Computed values

a-InGaZnO4 obtained at a quenching rate of 3 K ps⁻¹, O atom (bonded to 1 In and 2 Ga at 1.87 to 2.07 Å), melt-quench model no. 5, without defects by LAK on r2SCAN geometries (remark: such values missed their lab check; a learned potential made the glass) → nuclear quadrupole coupling constant C_Q of ¹⁷O 4.89 MHz
amorphous In-Ga-Zn oxide (In:Ga:Zn = 1:3:2), O atom (bonded to 1 In and 2 Ga; to 2 Ga and 1 Zn without the defect; 3.88 Å from the defect) at an O vacancy holding one H (charge -1; as H on metal; the missing O was bonded to 1 In, 1 Ga and 1 Zn; nearest metals Zn at 1.8 Å, In at 2.3 Å, Ga at 2.8 Å, Zn at 3.2 Å and Ga at 3.5 Å) by r²SCAN (remark: such values missed their lab check; a learned potential made the glass; metals trap two of the electrons, and in HSE06 such forms are almost never as stable as charge +1; includes a lasting rearrangement of the glass) → nuclear quadrupole coupling constant C_Q of ¹⁷O 4.47 MHz, electric field gradient asymmetry parameter 0.85
amorphous In-Ga-Zn oxide (In:Ga:Zn = 2:2:1), O atom (bonded to 3 Ga at 1.89 to 1.94 Å), defect-free, quenched sample 4 by HSE06 on r2SCAN geometries (remark: such values missed their lab check; a learned potential made the glass) → nuclear quadrupole coupling constant C_Q of ¹⁷O 5.71 MHz
In-Ga-O in the amorphous phase (In:Ga at. ratio 1:1), O atom (bonded to 1 In and 2 Ga at 1.82 to 2.10 Å), melt-quench model no. 4, without defects by r²SCAN (remark: such values missed their lab check; a learned potential made the glass) → nuclear quadrupole coupling constant C_Q of ¹⁷O 5.72 MHz, electric field gradient asymmetry parameter 0.29
amorphous In-Ga-Zn oxide (In:Ga:Zn = 2:1:2), O atom (bonded to 3 In and 1 Ga at 2.05 to 2.16 Å), defect-free, quenched sample 4 by HSE06 on r2SCAN geometries (remark: such values missed their lab check; a learned potential made the glass) → nuclear quadrupole coupling constant C_Q of ¹⁷O -2.74 MHz
amorphous In-Ga-Zn oxide (In:Ga:Zn = 1:4:1), O atom (bonded to 1 In and 2 Ga; 2.76 Å from the defect) at an O vacancy holding one H (charge -1; as H on metal; the missing O was bonded to 3 Ga; nearest metals Ga at 1.8 Å, Ga at 2.2 Å, Ga at 2.4 Å, Ga at 2.8 Å and Zn at 3.2 Å) by LAK on r2SCAN geometries (remark: such values missed their lab check; a learned potential made the glass; it may ionize in a larger cell; metals trap two of the electrons, and in HSE06 such forms are almost never as stable as charge +1) → nuclear quadrupole coupling constant C_Q of ¹⁷O 5.37 MHz
amorphous In-Ga-Zn-O (In:Ga:Zn = 2:1:1), O atom (bonded to 3 Ga; 3.17 Å from the defect) at an O vacancy holding one H (charge -1; as H on metal; the missing O was bonded to 2 Ga and 1 Zn; nearest metals Ga at 1.7 Å, Ga at 1.9 Å, Zn at 2.4 Å, Ga at 2.6 Å and Ga at 3.7 Å) by HSE06 on r2SCAN geometries (remark: such values missed their lab check; a learned potential made the glass; the structure isn't a minimum in HSE06; metals trap two of the electrons, and in HSE06 such forms are almost never as stable as charge +1) → nuclear quadrupole coupling constant C_Q of ¹⁷O 6.01 MHz
In-Ga-O in the amorphous phase (In:Ga at. ratio 3:1), O atom (bonded to 3 In and 1 Ga; 3.95 Å from the defect) at interstitial H (charge +1; as a hydroxyl; nearest metals In at 2.5 Å, In at 2.7 Å, In at 2.7 Å, Ga at 2.8 Å and Ga at 2.9 Å) by HSE06 on r2SCAN geometries (remark: such values missed their lab check; a learned potential made the glass; includes a lasting rearrangement of the glass) → nuclear quadrupole coupling constant C_Q of ¹⁷O -3.04 MHz
Ga-Zn-O in the amorphous phase (Ga:Zn at. ratio 1:1), O atom (bonded to 1 Ga and 2 Zn at 1.81 to 1.93 Å), melt-quench model no. 1, without defects by r²SCAN (remark: such values missed their lab check; a learned potential made the glass) → nuclear quadrupole coupling constant C_Q of ¹⁷O 4.80 MHz, electric field gradient asymmetry parameter 0.20
In-Zn-O in the amorphous phase (In:Zn at. ratio 1:3), O atom (bonded to 1 In and 3 Zn; 2.72 Å from the defect) at an O vacancy (charge +2; the missing O was bonded to 1 In and 3 Zn; nearest metals Zn at 2.1 Å, In at 2.2 Å, Zn at 2.3 Å, Zn at 2.4 Å and In at 3.4 Å) by HSE06 on r2SCAN geometries (remark: such values missed their lab check; a learned potential made the glass; includes a lasting rearrangement of the glass) → nuclear quadrupole coupling constant C_Q of ¹⁷O 3.58 MHz
amorphous Ga-Zn oxide (Ga:Zn = 1:5), O atom (bonded to 3 Zn; 3.45 Å from the defect) at an O vacancy (charge 0; the missing O was bonded to 4 Zn; nearest metals Zn at 1.5 Å, Zn at 1.6 Å, Zn at 2.3 Å, Zn at 2.4 Å and Zn at 3.6 Å) by r²SCAN (remark: such values missed their lab check; a learned potential made the glass) → nuclear quadrupole coupling constant C_Q of ¹⁷O 3.32 MHz, electric field gradient asymmetry parameter 0.06
amorphous Ga-Zn oxide (Ga:Zn = 2:1), O atom (bonded to 2 Ga and 1 Zn; 2.66 Å from the defect) at an O vacancy (charge +2; the missing O was bonded to 3 Ga; nearest metals Ga at 2.4 Å, Ga at 2.5 Å, Ga at 2.6 Å, Ga at 2.8 Å and Zn at 3.0 Å) by HSE06 on r2SCAN geometries (remark: such values missed their lab check; a learned potential made the glass; includes a lasting rearrangement of the glass; the sign means little, as η is near 1) → nuclear quadrupole coupling constant C_Q of ¹⁷O -5.77 MHz